DFT results

| Crystal | Space group | Case | Functional | Result |
|---|---|---|---|---|
| H6 Hf1 Na2 O6 | R$\bar{3}$ | orbitals: H Hf Na O | r2SCAN+rVV10 | O p-projected share of the highest occupied states of the isolated monolayer 98 %; H s-orbital character of the CBM in the freestanding monolayer 24 %; Hf s-orbital character of the CBM in the freestanding monolayer 2 %; Hf-d weight at the CBM (freestanding layer) 0.0 %; Na s-orbital character of the CBM in the freestanding monolayer 26 %; O s-orbital character of the CBM in the freestanding monolayer 15 % |
| Na(HF)$_{2}$F·H$_{2}$O | C222$_{1}$ | orbitals: F H Na O | r2SCAN+rVV10 | O p-projected share of the highest occupied states of the isolated monolayer 95 %; F s-orbital character of the CBM in the freestanding monolayer 8 %; relative F-p weight at the conduction band edge of the isolated layer 1 %; H s-orbital character of the CBM in the freestanding monolayer 25 %; Na s-orbital character of the CBM in the freestanding monolayer 39 %; O s-orbital character of the CBM in the freestanding monolayer 8 % |
| boron oxyfluoride (BOF) | Pmn2$_{1}$ | orbitals: B F O | r2SCAN+D4 | O p-projected share of the highest occupied states of the isolated monolayer 7 %; B s-orbital character of the CBM in the freestanding monolayer 10 %; relative B-p weight at the conduction band edge of the isolated layer 57 %; F s-orbital character of the CBM in the freestanding monolayer 1 %; relative F-p weight at the conduction band edge of the isolated layer 4 %; O s-orbital character of the CBM in the freestanding monolayer 16 % |